First-principles data

Formula; Case; Theory; Remark; NQCC of ¹¹⁵In [MHz]; Local spin population from Voronoi analysis [electrons]
bixbyite indium(III) oxide; point defect P_O, charge +2, spin 1/2, about C1 symmetry, nucleus: In with 4 O at 2.07 to 2.17 Å and 1 P at 2.36 Å, 2.36 Å from the atom with the most spin; DD-PBE0 on HSE06 geometries; this charge is never the stable one; -175; 0.005